{"compound": "GaAlN2", "space_group": "P3m1", "system": "+3.6% uniaxial strain along [1-100]", "method": "DFT-PBE", "ΔE vs. the undeformed cell [meV per atom]": 13.11, "uniaxial stress (tension positive) [GPa]": 10.57}
{"compound": "Pb2HfNbO6", "space_group": "P4/mmm", "system": "+0.75% biaxial strain in the (100) plane", "method": "CHGNet 0.3.0 (machine-learned potential)", "ΔE vs. the undeformed cell [meV per atom]": 1.307, "average in-plane stress (tensile positive) [GPa]": 1.997}
{"compound": "NbAl5", "space_group": "P6322, hexagonal", "system": "uniaxially strained by +1.6% along [0001]", "method": "DFT-PBE", "ΔE vs. the undeformed cell [meV per atom]": 1.471, "uniaxial stress (tension positive) [GPa]": 2.142}
{"compound": "GaAl3N4", "space_group": "P-43m, cubic", "system": "+2% (001) biaxial strain, out-of-plane dimension fixed", "method": "DFT-PBE", "ΔE vs. the undeformed cell [meV per atom]": 10.75, "average in-plane stress (tensile positive) [GPa]": 7.734}
{"compound": "HfZr2SnO8", "space_group": "Amm2, orthorhombic", "system": "strained +4.5% in shear between [001] and [100]", "method": "PET-OMat-S (machine-learned potential)", "ΔE vs. the undeformed cell [meV per atom]": -0.800, "shear component of the stress tensor [GPa]": 0.133}
{"compound": "Ti2VCN2", "space_group": "C2/m, monoclinic", "system": "-1.5% (100) biaxial strain, out-of-plane dimension fixed", "method": "GFN1-xTB (tight binding)", "ΔE vs. the undeformed cell [meV per atom]": 6.126, "average in-plane stress (tensile positive) [GPa]": -8.749}
{"compound": "SnSi3Ge4", "space_group": "P-43m, cubic", "system": "-2.25% (111) biaxial strain, out-of-plane dimension fixed", "method": "GFN1-xTB (tight binding)", "ΔE vs. the undeformed cell [meV per atom]": 14.12, "average in-plane stress (tensile positive) [GPa]": -4.317}
{"compound": "Ni2MnGa", "space_group": "Fm-3m", "system": "+4.5% biaxial strain in the (111) plane, other dimensions held", "method": "MACE-MPA-0 (machine-learned potential)", "ΔE vs. the undeformed cell [meV per atom]": 53.11, "average in-plane stress (tensile positive) [GPa]": 13.54}
{"compound": "TiTa5Ru6", "space_group": "P2/m", "system": "-1% biaxial strain in the (010) plane", "method": "MACE-MPA-0 (machine-learned potential)", "ΔE vs. the undeformed cell [meV per atom]": 3.412, "average in-plane stress (tensile positive) [GPa]": -3.491}
{"compound": "Rh5B4", "space_group": "P63/mmc", "system": "+2.4% biaxial strain in the (10-10) plane", "method": "DFT-r2SCAN", "ΔE vs. the undeformed cell [meV per atom]": 11.58, "average in-plane stress (tensile positive) [GPa]": 7.179}
{"compound": "CaIrO3", "space_group": "Cmcm", "system": "-0.5% biaxial strain in the (001) plane", "method": "PET-OMat-S (machine-learned potential)", "ΔE vs. the undeformed cell [meV per atom]": 0.607, "average in-plane stress (tensile positive) [GPa]": -1.710}
{"compound": "Sc4InN5", "space_group": "Immm", "system": "-1.5% biaxial strain in the (001) plane", "method": "MACE-MPA-0+D3(BJ) (machine-learned potential)", "ΔE vs. the undeformed cell [meV per atom]": 7.880, "average in-plane stress (tensile positive) [GPa]": -7.545}